RuIr8 (space group I4/mmm), uniaxially strained by +1.5% along [100] by DFT-PBEsol → DOS near E_F (about ±0.2 eV) 0.852 states/eV per atom, strain energy 5.796 meV/atom, longitudinal stress in uniaxial tension (+) or compression (−) 8.714 GPa
Ti2Ni4SnGa (space group P4/mmm) by HSEsol (remark: doubtful: the k-mesh, or the interpolation on it, may be too coarse) → DOS near E_F (about ±0.2 eV) 0.564 states/eV per atom
Pd5Cu3 (space group P4/mmm), strained +0.75% in shear between [100] and [001] by hybrid DFT (HSE06) → DOS near E_F (about ±0.2 eV) 0.413 states/eV per atom, strain energy 0.209 meV/atom, stress in shear 0.648 GPa
WIr (space group Cmmm), strained +4.5% in shear between [001] and [100] by hybrid DFT (HSE06) → DOS near E_F (about ±0.2 eV) 0.529 states/eV per atom, average band velocity magnitude at E_F 4.854 10⁵ m/s, strain energy 18.24 meV/atom, stress in shear 8.623 GPa
Au2Al (space group P6_3/mmc) by PBEsol+SOC → DOS near E_F (about ±0.2 eV) 0.237 states/eV per atom
RuPt2NiAl4 (space group Cmmm) by WC → DOS near E_F (about ±0.2 eV) 0.341 states/eV per atom
Ga2AlN2P (space group P3m1), at a pressure of 10 GPa by PBEsol+D3(BJ) → DOS near E_F (about ±0.2 eV) 0.096 states/eV per atom
Ti2MnIr2PdSn2 (space group P-4m2) by DFT (LDA) → DOS near E_F (about ±0.2 eV) 0.570 states/eV per atom
YInCu2O2Se2 (space group P4mm) by DFT (LDA) → DOS near E_F (about ±0.2 eV) 0.236 states/eV per atom
HfN (space group P6_3/mmc), uniaxially strained by -2.25% along [0001] by DFT-PBEsol → DOS near E_F (about ±0.2 eV) 0.234 states/eV per atom, strain energy 10.34 meV/atom, longitudinal stress in uniaxial tension (+) or compression (−) -12.64 GPa
AlGa4NSb4 (space group R3m) by r2SCAN+SOC → DOS near E_F (about ±0.2 eV) 0.094 states/eV per atom
TaMo2Te6 (space group C2/m) by MS-PBEl → DOS near E_F (about ±0.2 eV) 0.304 states/eV per atom
CoCuAl (space group I4mm) by revTPSS → DOS near E_F (about ±0.2 eV) 0.459 states/eV per atom, average band velocity magnitude at E_F 4.060 10⁵ m/s
Hf3Mo2C3N2 (space group I4/mmm) by DFT-PBEsol → DOS near E_F (about ±0.2 eV) 0.422 states/eV per atom
Fe6CN2 (space group P-31m), at a pressure of 15 GPa by vdW-DF-cx → DOS near E_F (about ±0.2 eV) 1.038 states/eV per atom, degree of spin polarisation around E_F -43.52 %, largest local magnetic moment (spin contribution) 1.264 μ_B
Mo2ReS3Se3 (space group Cm) by r2SCAN+D3(BJ) → DOS near E_F (about ±0.2 eV) 0.403 states/eV per atom